Simulation summary

When monoclinic Mg4NiO5 (space group C2/m) (spin-parallel state) is calculated with DFT (PBEsol), the maximum atom-resolved spin moment is 1.521 Bohr magnetons.

We ran DFT (r2SCAN) on rhombohedral PbReF6 (space group R-3) and found that its maximum atom-resolved spin moment is 2.422 Bohr magnetons.

We ran DFT (r2SCAN) on rhombohedral InFeB2O6 (space group R-3) (two-up, one-down spin sequence) and found that its maximum atom-resolved spin moment is 4.149 Bohr magnetons and its energy relative to the FM-initialized state is -12.22 meV per Fe atom.

We ran r²SCAN+rVV10 on tetragonal Cs2NiF4 (space group I4/mmm) and found that its maximum atom-resolved spin moment is 1.725 Bohr magnetons.

When monoclinic CmS2 (space group P2_1/m) is calculated with DFT (PBEsol), the maximum atom-resolved spin moment is 6.540 Bohr magnetons.

When monoclinic NiB2O4 (space group C2/c) (↑↓↑↓ spin order) is calculated with SOGGA, the maximum atom-resolved spin moment is 1.584 Bohr magnetons and the magnetic energy difference E − E(FM start) is -0.337 meV per Ni atom.

When tetragonal Na2MnSiSe4 (space group P-4) is calculated with optB88-vdW, the maximum atom-resolved spin moment is 4.423 Bohr magnetons.

When monoclinic Cu4FeSi2S7 (space group C2) is calculated with DFT (PBEsol) (remark: not the ground state), the maximum atom-resolved spin moment is 2.975 Bohr magnetons.